Simulation summary

Cd3Hg3S2Se4 (#164) / hybrid DFT (HSE06) / density of states within about 0.4 eV of the Fermi level: 0.239 states/eV per atom
Rb3GaP2O8 (C2/m) / r2SCAN+D4 (remark: doubtful: it includes the strain energy of another functional's geometry) / formation energy: -2.4 eV per atom
ScIn2Al (#123), lattice fixed to that of YIn2Al / HSE12s (remark: without LO-TO splitting) / highest zone-center phonon frequency: 207 cm⁻¹
InAl3P2SbAs (Amm2) / DFT (r2SCAN) / volume: 24 Å³ per atom